First-principles data

Within r2SCAN+U, NiVSbO6 (P-31c) is found to have an enthalpy of formation of -1.7 eV per atom.

Within r²SCAN, Ga₂Ni₇Sc₃ (R3̄m) is found to have a 3d-projected electron count per Sc site in the occupied bands of 1.9, a Sc 3d-band center vs. E_F (occupied states) of -2.28 eV, a 3d-projected electron count per Ni site in the occupied bands of 8.8, a Ni 3d-band center vs. E_F (occupied states) of -2.14 eV, a 4s-projected electron count per Ga site in the occupied bands of 1.2 and a Ga 4s-band center vs. E_F (occupied states) of -7.36 eV.

Within r²SCAN, the 119Sn Mössbauer spectrum of tetragonal rutile tin(IV) oxide is found to have a Sn Mössbauer shift δ (w.r.t. CaSnO₃ or SnO₂) of 0.04 mm/s, a Mössbauer quadrupole splitting of tin of -0.48 mm/s, an electric field gradient (EFG) V_zz at tin nuclei of 5.40 ×10²¹ V/m² and an EFG asymmetry parameter η at the Sn site of 0.72.

ordered KLi₂As₀.₅P₀.₅ (Pmm2) was studied in r²SCAN, where its hole effective mass along the a axis equals 0.26 m_0, its effective hole mass parallel to b equals 1.0 m_0 and its m_h* (∥ c) equals 24 m_0.

Within r2SCAN+rVV10, BaCl₄H₂ (Fddd) is found to have an energy above the ground-state hull of 56 meV per atom, a cohesion energy of 3.34 eV per atom and a density ρ of 2.69 g/cm3.

PuScSe₂ (R3̄m) was studied in r²SCAN, where its unscreened plasma energy of the conduction electrons equals 3.17 eV, its smallest principal Drude plasma energy ħω_p equals 2.31 eV, its lowest bulk plasmon energy equals 16.99 eV, its plasmonic quality factor −ε_1/ε_2 at 633 nm equals 0.65, its solar absorptance of an opaque sample equals 50 % and its visible light transmittance of a 10 nm film equals 57 %.

Within r²SCAN, Pd2Pt5Al (I4/mmm) is found to have a real part of the relative permittivity at 633 nm of -19 and an Im(ε) at 633 nm of 30.

Within r²SCAN, Sr2CaMoN4 (Pmn21) is found to have an effective hole mass parallel to b of 1.3 m_0, a m_h* (∥ c) of 2.1 m_0 and a hole effective mass along the a axis of 3.5 m_0.